Simulation summary

With r²SCAN ΔSCF on HSE06 geometries, we obtain for a Hf atom (bonded to 7 O at 1.92 to 2.77 Å; 3.2 Å from the defect's centre; 0.6 Å into the monoclinic HfO2 from the interface) at interstitial H (charge -1; 1.2 Å into the monoclinic HfO2 from the interface) in a stack of m-HfO₂(001) on a-SiO₂ (remark: atoms' shifts narrowly missed their lab check; one small model of the interface; the frozen core made Hf's shifts 21% too large in test molecules) a ΔBE of Hf 4f (reference: mean line inside monoclinic HfO₂, defect absent) of -0.21 eV.
With PBEsol ΔSCF on r²SCAN geometries, we obtain for S on the O site in ordered Hf₀.₅Zr₀.₅O₂ in #7 (polar orthorhombic phase, Hf and Zr in alternate (001) planes, charge 0, on the O site with 2 Hf at 2.04 to 2.14 Å and 1 Zr at 2.17 Å, atom: Hf with 6 O at 2.06 to 2.24 Å and 1 S at 2.35 Å, 2.4 Å from the defect) (remark: such values missed their lab check, which had only other elements; the frozen core may make Hf's shifts 10 to 20% too large) a Hf 4f binding energy shift with respect to the pristine bulk of -0.39 eV.
With PBEsol ΔSCF on r²SCAN geometries, we obtain for Sn on Hf's site next to a vacancy of O in monoclinic HfO2 in P21/c (charge 0, on the O site with 3 Hf at 2.04 to 2.14 Å, atom: Hf with 6 O at 2.02 to 2.16 Å, 2.2 Å from the defect) (remark: such values missed their lab check, which had only other elements; the frozen core may make Hf's shifts 10 to 20% too large) a Hf 4f binding energy shift with respect to the pristine bulk of 0.22 eV.
With HSE06 ΔSCF, we obtain for a Hf atom (bonded to 6 O at 2.00 to 2.44 Å and 1 Hf at 3.60 Å; 1.9 Å from the defect's centre; 3.7 Å into the amorphous HfO2 from the interface) at an O vacancy (charge 0; 4.1 Å into the amorphous HfO2 from the interface) in a stack of a-HfO₂ on a-Al₂O₃ (remark: atoms' shifts narrowly missed their lab check; one small model of the interface; the frozen core made Hf's shifts 21% too large in test molecules) a Hf 4f core-level shift (CLS) referenced to the same atom in the defect-free cell of -0.88 eV.
With LAK ΔSCF on r²SCAN geometries, we obtain for a Hf atom (bonded to 7 O at 2.05 to 2.40 Å; 2.5 Å from the defect's centre; 3.5 Å into the amorphous HfO2 from the electrode's outer plane) at an O vacancy (2.1 Å into the amorphous HfO2 from the electrode's outer plane) in a stack of TiN(001)/amorphous HfO₂/TiN(001) with an excess of 5.2 O atoms nm⁻² (remark: atoms' shifts narrowly missed their lab check; one small model of the interface; the stack has a lower, rebuilt form; a final state screened by an electron from the metal, up to 1 eV under the poorly screened one; the shift's zero is unsure by a few tenths of an eV; the frozen core made Hf's shifts 21% too large in test molecules) a ΔE_B(Hf 4f) relative to the mean E_B 3 to 5.5 Å from the metal in amorphous HfO₂ without the defect of 0.50 eV.
Calculations on a Hf atom (bonded to 6 O at 1.95 to 2.58 Å; 5.7 Å into the amorphous HfO2 from the interface) in a stack of GaAs(110)–HfO₂ interface structure with HSE06 ΔSCF (remark: atoms' shifts narrowly missed their lab check; one small model of the interface; the frozen core made Hf's shifts 21% too large in test molecules) yield an E_B − ⟨E_B⟩ for Hf 4f (average taken inside the amorphous HfO₂) of -0.03 eV.
Calculations on a Hf atom (bonded to 7 O at 2.03 to 2.51 Å; 4.1 Å into the amorphous HfO2 from the SiO2/HfO2 interface nearest the channel's upper face) in a stack of Si(110)/SiO₂/HfO₂ stack with r²SCAN ΔSCF on HSE06 geometries (remark: atoms' shifts narrowly missed their lab check; one small model of the interface; a final state kept from drawing electrons into an empty level; the frozen core made Hf's shifts 21% too large in test molecules) yield an E_B − ⟨E_B⟩ for Hf 4f (average taken inside the amorphous HfO₂) of 0.01 eV.